Calculations on Ti6CoPt [I4/mmm] (-1% biaxial strain in the (001) plane) with r2SCAN yield an energy relative to the unstrained cell of 1.957 meV/atom and a mean in-plane stress, positive in tension of -1.913 GPa.
With MACE-MPA-0 (machine-learned potential), we obtain for EuRh2 [Fd-3m] (-3.6% biaxial strain in the (001) plane) an energy relative to the unstrained cell of 26.93 meV/atom and a mean in-plane stress, positive in tension of -6.784 GPa.
With PBEsol, we obtain for AgCuS (silver copper sulfide) [Cmcm] (-3% biaxial strain in the (001) plane) an energy relative to the unstrained cell of 18.68 meV/atom and a mean in-plane stress, positive in tension of -5.870 GPa.
With r²SCAN+rVV10, we obtain for LaYScAlO6 [R3] (-0.5% uniaxial strain along [11-20]) an energy relative to the unstrained cell of 0.261 meV/atom and a uniaxial stress, positive in tension of -1.162 GPa.
Calculations on Ba6Se4S [C2/m] (-1% biaxial strain in the (100) plane) with PBEsol yield an energy relative to the unstrained cell of 1.413 meV/atom and a mean in-plane stress, positive in tension of -0.536 GPa.
With r2SCAN, we obtain for VNiSi [Pnma] (-3% biaxial strain in the (010) plane) (remark: doubtful) an energy relative to the unstrained cell of 17.53 meV/atom.
With PET-OMat-S (machine-learned potential), we obtain for Ge3Si2C [Cm] (+2% biaxial strain in the (001) plane, other dimensions held) an energy relative to the unstrained cell of 9.359 meV/atom and a mean in-plane stress, positive in tension of 4.051 GPa.
Calculations on C40 chromium disilicide [P6222] (+0.5% uniaxial strain along [0001]) with SevenNet-l3i5 (machine-learned potential) yield an energy relative to the unstrained cell of 0.226 meV/atom and a uniaxial stress, positive in tension of 1.187 GPa.
With PET-MAD-S 1.6 (machine-learned potential), we obtain for W3VMn8 [P3m1] (-1.2% biaxial strain in the (0001) plane) an energy relative to the unstrained cell of 4.126 meV/atom and a mean in-plane stress, positive in tension of -4.761 GPa.
With HSE06, we obtain for LaAlS3 [R-3c] (+3% uniaxial strain along [1-100], other dimensions held) an energy relative to the unstrained cell of 6.493 meV/atom and a uniaxial stress, positive in tension of 3.516 GPa.
With PBEsol, we obtain for IrSiP [Pmn21] (+1.5% biaxial strain in the (010) plane) an energy relative to the unstrained cell of 6.930 meV/atom and a mean in-plane stress, positive in tension of 4.950 GPa.
Calculations on Au3Mg [I4/mmm] (-1% uniaxial strain along [001]) with EAM (force field) yield an energy relative to the unstrained cell of 0.222 meV/atom and a uniaxial stress, positive in tension of -0.389 GPa.
Calculations on In5Ga3Se7S [P3m1] (+2.4% biaxial strain in the (0001) plane, other dimensions held) with r²SCAN+D3(BJ) yield an energy relative to the unstrained cell of 9.415 meV/atom and a mean in-plane stress, positive in tension of 2.274 GPa.
With r2SCAN, we obtain for Sc2Al3BN6 [R3] (+3% biaxial strain in the (0001) plane, other dimensions held) an energy relative to the unstrained cell of -18.90 meV/atom and a mean in-plane stress, positive in tension of 8.726 GPa.
With MACE-MPA-0 (machine-learned potential), we obtain for Co4NiVS8 [R3m] (+1% biaxial strain in the (0001) plane) an energy relative to the unstrained cell of 1.681 meV/atom and a mean in-plane stress, positive in tension of 1.784 GPa.
With PET-OMAD-S (machine-learned potential), we obtain for Ba2Cu2PAs [P-6m2] (-3% biaxial strain in the (10-10) plane) an energy relative to the unstrained cell of 16.10 meV/atom and a mean in-plane stress, positive in tension of -3.737 GPa.
Calculations on TiNb2Mo3 [Cmmm] (-0.75% biaxial strain in the (010) plane) with PET-MAD-S 1.6 (machine-learned potential) yield an energy relative to the unstrained cell of 1.174 meV/atom and a mean in-plane stress, positive in tension of -1.497 GPa.
With SevenNet-0 (machine-learned potential), we obtain for LaNiO3 [R-3c] (+3% biaxial strain in the (0001) plane) an energy relative to the unstrained cell of 13.31 meV/atom and a mean in-plane stress, positive in tension of 6.200 GPa.
Calculations on Co3Al4 [I4/mmm] (-0.75% biaxial strain in the (001) plane) with rVV10 yield an energy relative to the unstrained cell of 0.799 meV/atom and a mean in-plane stress, positive in tension of -1.395 GPa.
Calculations on TiAu2 [I4/mmm] (+1.5% biaxial strain in the (110) plane) with PBEsol (remark: doubtful) yield an energy relative to the unstrained cell of 7.696 meV/atom.
Calculations on brownmillerite Sr2In2O5 [Ima2] (+1.6% biaxial strain in the (100) plane, other dimensions held) with SevenNet-l3i5 (machine-learned potential) yield an energy relative to the unstrained cell of 5.515 meV/atom and a mean in-plane stress, positive in tension of 3.287 GPa.
Calculations on Cr4NiGaC2 [P-6m2] (+1.5% uniaxial strain along [11-20], other dimensions held) with PET-OMat-S (machine-learned potential) yield an energy relative to the unstrained cell of 2.419 meV/atom and a uniaxial stress, positive in tension of 4.692 GPa.
With MACE-MPA-0 (machine-learned potential), we obtain for CdHg3S2Te2 [R3m] (+2% uniaxial strain along [1-100], other dimensions held) an energy relative to the unstrained cell of 2.390 meV/atom and a uniaxial stress, positive in tension of 1.177 GPa.
With PET-OMAD-S (machine-learned potential), we obtain for Mg2Zn4Se5Te [Cm] (+2% biaxial strain in the (100) plane, other dimensions held) an energy relative to the unstrained cell of 7.329 meV/atom and a mean in-plane stress, positive in tension of 2.286 GPa.